Computed values

formula; case; method; remark; result
SiO2/Si0.75Ge0.25(001) interface with the Si0.75Ge0.25 strained to Si; Si dangling bond (backed by two Si and one Ge, a model of the Pb1 centre) near the interface, 1.0 Å into the Si0.75Ge0.25 from interface 1, total charge 0, reaction: Si-H + HF → Si-F + H2; RPBE; "one path at one site in one model; the reactants have a lower arrangement; not checked against measurements"; energy of the initial state relative to the neutral passivated site alone and HF in the gas 0.42 eV
a C dangling bond (backed by three Si) near the interface of SiO2 on the polar faces of 4H-SiC; 0.8 Å into the 4H-SiC from interface 2, the C face, (000-1), of 4H-SiC against SiO2, total charge 0, reaction: C-H + HF → C-F + H2; HSE06; "one path at one site in one model; not checked against measurements"; "energy of the initial state relative to the neutral passivated site alone and HF in the gas -0.04 eV; energy of the final state relative to the neutral passivated site alone and HF in the gas 2.16 eV; reaction energy from separated reactants to separated products 2.11 eV"
a Ge dangling bond (backed by three O) near the interface of GeO2 on Ge(001); 3.7 Å into the amorphous GeO2 from interface 2, total charge 0, reaction: Ge-H + HF → Ge-F + H2; HISS; "one path at one site in one model; not checked against measurements"; "energy of the initial state relative to the neutral passivated site alone and HF in the gas -0.30 eV; energy of the transition state relative to the neutral passivated site alone and HF in the gas 1.70 eV; energy of the final state relative to the neutral passivated site alone and HF in the gas -0.25 eV; reaction energy from separated reactants to separated products -0.23 eV"
As DB with one Al, one Ga and one In back bond near the Al2O3/As-terminated In0.5Ga0.5As(001) interface; 1.0 Å into the In0.5Ga0.5As from interface 2, the lower As-terminated (001) face of In0.5Ga0.5As against Al2O3, total charge 0, reaction: As-H + HF → As-F + H2; RPBE; "one path at one site in one model; an end point may not be fully relaxed; the path dips below its start; not checked against measurements"; energy of the initial state relative to the neutral passivated site alone and HF in the gas 0.52 eV
dangling bond of N3≡Si• type near the Si3N4 interface with both polar faces of GaN; 5.1 Å into the amorphous Si3N4 from interface 2, the N face, (000-1), of GaN against Si3N4, total charge 0, reaction: Si-H + HF → Si-F + H2; HISS; "one path at one site in one model; not checked against measurements"; "energy of the initial state relative to the neutral passivated site alone and HF in the gas 0.14 eV; energy of the transition state relative to the neutral passivated site alone and HF in the gas 2.03 eV; energy of the final state relative to the neutral passivated site alone and HF in the gas 1.17 eV; reaction energy from separated reactants to separated products -1.16 eV"
a Ga dangling bond (backed by three N) near the interface of SiO2 on the polar faces of GaN; 0.7 Å into the GaN from interface 1, the Ga face, (0001), of GaN against SiO2, total charge 0, reaction: Ga-H + HF → Ga-F + H2; r2SCAN+rVV10; "one path at one site in one model; the H2 is bound to the site; an end point may not be fully relaxed; not checked against measurements"; "energy of the initial state relative to the neutral passivated site alone and HF in the gas -0.38 eV; reaction energy from separated reactants to separated products -0.75 eV"
threefold-coordinated Si atom bonded to two Ge and one O close to the interface between a HfO2/SiO2 bilayer and Si0.75Ge0.25(001) epitaxially strained to Si; 0.4 Å into the Si0.75Ge0.25 from interface 4, the lower (001) face of Si0.75Ge0.25 against SiO2, total charge 0, reaction: Si-H + HF → Si-F + H2; RPBE; "one path at one site in one model; not checked against measurements"; "energy of the initial state relative to the neutral passivated site alone and HF in the gas -0.29 eV; energy of the transition state relative to the neutral passivated site alone and HF in the gas 1.39 eV; reaction energy from separated reactants to separated products -1.13 eV"
an Al dangling bond (backed by three N) near the interface of Si3N4 on the polar faces of Al0.25Ga0.75N; 0.7 Å into the Al0.25Ga0.75N from interface 1, the metal face, (0001), of Al0.25Ga0.75N against Si3N4, total charge 0, reaction: among the atoms of Al-H + HF, a step that breaks Al-H and N-H and forms H-H; RPBE; "one path at one site in one model; not checked against measurements"; "energy of the initial state relative to the neutral passivated site alone and HF in the gas -0.20 eV; energy of the final state relative to the neutral passivated site alone and HF in the gas -0.38 eV; reaction energy from separated reactants to separated products -1.55 eV"